Simulation summary

Crystal  Functional  Result
Fd-3m YIr2(100) on Fm-3m Cu(100)  r²SCAN+rVV10  work of separation (WoS) 3.08 J/m²; shortest nearest-neighbor distance across the interface 2.42 Å; contact potential 0.202 eV
orthorhombic CuTe(001)/cubic ScPt(110) stack, fit 4  r²SCAN+rVV10  work of separation (WoS) 1.15 J/m²; shortest nearest-neighbor distance across the interface 2.83 Å; contact potential 0.980 eV
I41/amd YSi2(103) on Pbcn FeAl3Si2(100)  r²SCAN+rVV10  work of separation (WoS) 1.73 J/m²; shortest nearest-neighbor distance across the interface 2.27 Å; contact potential -0.285 eV
delafossite PtCoO2(0001)/rhombohedral Bi2Se3(0001) stack  r²SCAN+rVV10  shortest nearest-neighbor distance across the interface 2.37 Å; interface dipole Δ 0.674 eV
kesterite-type Cu2ZnSnS4(100) on tetragonal SnO(001)  r²SCAN+rVV10 with HSE06 band edges  valence band step from SnO to Cu2ZnSnS4 -0.797 eV; conduction band step from SnO to Cu2ZnSnS4 0.290 eV
SnSe(010) [Cmcm]/tetragonal SnO2(100) stack, fit 2  r²SCAN+rVV10  work of separation (WoS) 0.385 J/m²; shortest nearest-neighbor distance across the interface 2.52 Å; interface dipole Δ -1.32 eV
Fm-3m CaO(100) on Pm-3m Ca3PN(100)  r²SCAN+rVV10  work of separation (WoS) 0.841 J/m²; shortest nearest-neighbor distance across the interface 2.32 Å; interface dipole Δ -0.644 eV
cubic CdSe(110)/rhombohedral RbLuO2(10-14) stack  r²SCAN+rVV10  work of separation (WoS) 0.483 J/m²; shortest nearest-neighbor distance across the interface 2.16 Å; interface dipole Δ 1.61 eV